Formula, Symmetry, Case, Theory, Remark, Electron work function [eV]
Ba2SrZn2Ga2, R-3m, "(11-20) surface, 9.0 Å film", PBEsol, -, 2.85
CrRh2(010) slab, No. 63, film thickness 13.7 Å, HSE06, -, 4.85
Mn5Co6Si(001) slab, No. 71, film thickness 11.9 Å, r2SCAN, -, 4.63
YZrGe(100) slab, No. 129, film thickness 4.1 Å, vdW-DF-cx, -, 2.36
Fe5CoNi4(110) slab, No. 83, film thickness 7.9 Å, HISS, -, 3.99
Ag3SeF2(010) slab, No. 71, film thickness 7.7 Å, r2SCAN+SOC, doubtful, 5.10
SrCa4Ag2, P21/m, "(001) surface, 8.2 Å film", PBEsol, -, 2.65
CuGeSiP3(010) slab, No. 8, film thickness 7.5 Å, PBEsol, -, 5.15
ZrAsS(100) slab, No. 71, film thickness 5.4 Å, r2SCAN+SOC, -, 3.54
Sc2GeTe(11-20) slab, No. 160, film thickness 7.9 Å, r2SCAN, -, 4.01
MgZrAg(110) slab, No. 129, film thickness 11.6 Å, HSE06, -, 3.94
NiCu(001) slab, No. 12, film thickness 8.5 Å, PBEsol, -, 4.73